Calculated properties

Task: estimate the HSE06+D3(BJ) result for an isolated sheet of monoclinic SSe7Sn3V in No. 8 (layer number N = 1).
Answer: largest on-site spin moment 1.424 μ_B

Task: estimate the r²SCAN result for a tetragonal Fe2Ni2PdPt(110) slab in No. 123 (film thickness 5.6 Å).
Answer: average nearest-neighbor distance 2.472 Å, slab thickness d between the centres of the outermost atoms 3.922 Å and minimum atomic pair distance r_min 2.375 Å

Q: What does MACE-MPA-0 (machine-learned potential) give for In_Pb (site 1 of 4) in monoclinic Pb7S5Se2 in No. 12 (substituted fraction x = 1/21)?
A: The substitutional energy is 0.42 eV.

Task: estimate the PET-OMAD-S (machine-learned potential) result for La_i[0] in orthorhombic As4LaY3 in No. 65 (32-atom cell, μi = μi(pure element)).
Answer: formation energy E_f 3.41 eV

Q: What does HSE06 give for Vac_W[0] in cubic Cr4HfW in No. 216 (24-atom supercell)?
A: The electronic density of states near the Fermi level (within about 0.4 eV) is 0.542 states/eV per atom.

Task: estimate the mTASK result for Br_Se (site 7 of 7) in trigonal HfSe7Te3Zr4 in No. 156 (substituted fraction x = 1/21).
Answer: electronic density of states near the Fermi level (within about 0.4 eV) 0.212 states/eV per atom

Q: What does r²SCAN give for an orthorhombic GeNi3(100) slab in No. 59 (film thickness 8.1 Å)?
A: The theoretical bandgap energy is 0.00 eV.

Q: What does PBEsol give for Vac_Sc[0] (site 2 of 2) in trigonal LaLuSc2Se6 in No. 156 (30-atom supercell)?
A: The net spin magnetic moment per cell is 1.06 μ_B and the largest on-site spin moment is 0.091 μ_B.

Task: estimate the BEEF-vdW result for Vac_As[0] (site 2 of 5) in triclinic As5Ga2In6P3 in No. 1 (32-atom cell, μi = μi(pure element)) (remark: doubtful: it includes the strain energy of another functional's geometry).
Answer: formation energy E_f 1.68 eV

Task: estimate the vdW-DF-C09 result for CaAg2GeS4 in I222.
Answer: hole effective mass (harmonic mean over directions) 0.408 m0

Task: estimate the r²SCAN result for Mg_Ti in ilmenite-type nickel titanium trioxide (substituted fraction x = 1/8).
Answer: a-axis length 5.020 Å, c 13.62 Å, average distance from the dopant site to its 6 nearest neighbors 2.089 Å and relative change in mean atomic volume -1.123 %

Task: estimate the HSE12s result for a trigonal AgAu2CaZn2(10-10) slab in No. 164 (film thickness 7.7 Å) (remark: doubtful: it includes the strain energy of another functional's geometry).
Answer: surface energy σ 1.04 J m⁻²

Q: What does r²SCAN give for triclinic AuCaIn4IrSr in No. 1?
A: The theoretical bandgap energy is 0.00 eV.

Q: What does r²SCAN give for Ba_Sr (site 3 of 3) in triclinic strontium metasilicate (SrSiO3) in No. 2 (substituted fraction x = 1/6)?
A: The theoretical largest spacing between adjacent energy levels near the Fermi level is 5.189 eV and the theoretical energy of the lowest unoccupied state relative to the highest occupied state is 5.189 eV.

Q: What does PBEsol give for an orthorhombic CMoN2Nb3(100) slab in No. 71 (film thickness 8.7 Å)?
A: The electronic density of states near the Fermi level (within about 0.2 eV) is 0.547 states/eV per atom.

Task: estimate the HSE06 result for a hexagonal Al3CoSn2Zr3(10-10) slab in No. 189 (film thickness 6.0 Å) (remark: doubtful: it includes the strain energy of another functional's geometry).
Answer: surface energy σ 1.21 J m⁻²

Q: What does PBEsol give for Nb_Ta in tetragonal FePTa4 in No. 124 (substituted fraction x = 1/16)?
A: The substitutional energy is 0.02 eV.

Q: What does LDA give for triclinic AgInS3Zn in No. 1?
A: The average volume per atom is 21.5 Å³/atom.

Q: What does PBEsol give for a (100)-cut slab of Ge2IrLaMg (~12 Å thick)?
A: The electronic density of states near the Fermi level (within about 0.2 eV) is 0.554 states/eV per atom.

Q: What does r²SCAN give for tetragonal NbO4V in No. 88?
A: The average volume per atom is 10.1 Å³/atom.

Q: What does PET-OMat-S (machine-learned potential) give for a neutral Li interstitial in CuPt-ordered Ga2PAs in R3m (28-atom cell, from the pure elements)?
A: The formation energy E_f is -0.25 eV.

Q: What does PET-MAD-S 1.6 (machine-learned potential) give for Vac_Si[0] (site 3 of 4) in orthorhombic Ge5Si4Sn in No. 44 (30-atom cell, μi = μi(pure element))?
A: The formation energy E_f is 2.91 eV.

Task: estimate the HISS result for an isolated sheet of monoclinic S7SeSn3Zr in No. 6 (layer number N = 1).
Answer: electron effective mass m* 0.33 m0

Task: estimate the HISS result for trigonal GaHRbSb in No. 156.
Answer: theoretical Eg^dir 1.653 eV